Computed values

Q: What does r2SCAN give for orthorhombic Rh2Ni3La (Cmmm)?
A: The formation energy per atom is -0.3 eV per atom.